| Formula | Case | Functional | Remark | E_kin,n of the outgoing fragment at 41.8 fs [eV] | E_kin,n of the outgoing fragment at 91.3 fs [eV] | E_kin,n of the outgoing fragment at 154.3 fs [eV] | E_kin,n of the outgoing fragment at 235.3 fs [eV] | E_kin,n of the outgoing fragment at 329.8 fs [eV] | E_kin,n of the outgoing fragment at 424.3 fs [eV] |
|---|---|---|---|---|---|---|---|---|---|
| initially bare amorphous HfO2 surface modified by 7.5 added HBr per nm² | recoil ejection of HfBr3 from the surface, E_recoil = 3.584 eV applied to HfBr3 as a whole along the outward surface normal, 2 Hf-Br and 1 Hf-O surface bonds, Hf 1.29 Å below the topmost atom, 1.19 nm² cell, 0 K, single trajectory, desorbing fragment = kicked atoms and any ligands dragged along, minus those lost | r2SCAN molecular dynamics | may be off, as the trajectory didn't conserve energy well; a learned potential made the glass | 2.67 | 1.81 | 1.10 | 0.63 | 0.54 | 0.54 |